First-principles data

We ran r2SCAN meta-GGA on monoclinic Zr4Co2In5 (100) (P2/m, #10) (terminated by half a layer of In over In and Zr) and found that its moment within spheres of topmost atoms (Co) is 1.09 μB.
We ran r2SCAN+U on orthorhombic Sr4CoHfO8 (010) (Cmmm, #65) (terminated by O over O and 2 Sr) and found that its moment within spheres of topmost atoms (Co) is 0.91 μB.
When orthorhombic SrCu3O4 (111) (Cmmm, #65) (terminated by O over Cu, O and SrCu) is calculated with r2SCAN meta-GGA, the moment within spheres of topmost atoms (Cu) is 0.48 μB.
When orthorhombic K2NaFeO3 (101) (Cmme, #67) (terminated by KFe over 2 O) is calculated with r2SCAN+U, the moment within spheres of topmost atoms (Fe) is 3.51 μB.
We ran r2SCAN+U on the (100) surface of piemontite (Ca2MnAl2Si3O12(OH)) (terminated by Ca over O, O and O) and found that its moment within spheres of topmost atoms (Mn) is 3.31 μB.
We ran r2SCAN meta-GGA on monoclinic NiCr2Se4 (40-1) (C2/m, #12) (terminated by half a layer of Ni over Se) and found that its moment within spheres of topmost atoms (Ni) is 0.96 μB and its moment within spheres of topmost atoms (Cr) is 2.71 μB.
When the (001) surface of CoSb2S2O4F12 (P-1) (ending in F over F and O) is calculated with r2SCAN+U+rVV10, the moment within spheres of topmost atoms (Co) is 2.65 μB.
When monoclinic Gd3CoNi (001) (C2/m, #12) (terminated by Gd over Gd and Co) is calculated with r2SCAN meta-GGA, the moment within spheres of topmost atoms (Gd) is 7.25 μB and the moment within spheres of topmost atoms (Co) is 1.35 μB.
When ThCr2Si2-type CeIr2Si2 (103) (terminated by Ir over Si, pattern: 1 of 2 that end so) is calculated with r2SCAN meta-GGA, the moment within spheres of topmost atoms (Ce) is 0.97 μB.
When cubic UNi4Sn (110) (F-43m, #216) (terminated by half a layer of Ni over UNi2Sn) is calculated with r2SCAN meta-GGA, the moment within spheres of topmost atoms (U) is 1.93 μB.
When orthorhombic Gd2CuO4 (311) (Cmce, #64) (terminated by half a layer of O over 2 O and Gd2O) is calculated with r2SCAN meta-GGA, the moment within spheres of topmost atoms (Gd) is 6.83 μB and the moment within spheres of topmost atoms (Cu) is 0.45 μB.
When orthorhombic HfCoSi (001) (Pnma, #62) (terminated by Co over Si) is calculated with r2SCAN meta-GGA, the moment within spheres of topmost atoms (Co) is 1.71 μB.
When L21 Co2HfAl (100) (terminated by half a layer of Co over HfAl) is calculated with r2SCAN meta-GGA, the moment within spheres of topmost atoms (Co) is 1.39 μB.
We ran r2SCAN meta-GGA on Ruddlesden-Popper K3Cu2F7 (103) (terminated by F over half a layer of K and CuF) and found that its moment within spheres of topmost atoms (Cu) is 0.70 μB.
When monoclinic Bi5Fe2O12 (11-1) (C2/m, #12) (terminated by Bi over 3 O) is calculated with r2SCAN meta-GGA, the moment within spheres of topmost atoms (Fe) is 2.88 μB.
We ran r2SCAN meta-GGA on rhombohedral SrCuF6 (10-11) (R-3m, #166) (terminated by half a layer of Sr over 2 F) and found that its moment within spheres of topmost atoms (Cu) is 0.60 μB.
When the (10-10) surface of NiCu (P63/mmc) (ending in Ni over 2 Cu) is calculated with r2SCAN meta-GGA, the moment within spheres of topmost atoms (Ni) is 0.77 μB.
We ran r2SCAN meta-GGA on MoPt2-type VPt2 (110) (terminated by VPt2 over VPt2) and found that its moment within spheres of topmost atoms (V) is 1.68 μB.
When tetragonal Zr3Ga2 (100) (P4/mbm, #127) (terminated by half a layer of Zr over Ga) is calculated with r2SCAN meta-GGA, the moment within spheres of topmost atoms (Zr) is 0.73 μB.
We ran r2SCAN meta-GGA on L21 Ru2FeSn (100) (terminated by half a layer of Ru over FeSn) and found that its moment within spheres of topmost atoms (Ru) is 1.00 μB and its moment within spheres of topmost atoms (Fe) is 3.28 μB.
We ran r2SCAN+U on monoclinic K17Fe5O16 (010) (Cm, #8) (terminated by K over K and O) and found that its moment within spheres of topmost atoms (Fe) is 3.69 μB.
When the (001) surface of BaNiS2 (P4/nmm) (ending in S over Ba) is calculated with r2SCAN meta-GGA, the moment within spheres of topmost atoms (Ni) is 1.09 μB.
When tetragonal UFe8Al4 (110) (I4/mmm, #139) (terminated by half a layer of Fe over 2 Al) is calculated with r2SCAN meta-GGA, the moment within spheres of topmost atoms (Fe) is 0.94 μB and the moment within spheres of topmost atoms (U) is 1.14 μB.
We ran r2SCAN meta-GGA on hcp Gd (10-11) (P63/mmc, #194) (terminated by Gd over Gd) and found that its moment within spheres of topmost atoms (Gd) is 7.78 μB.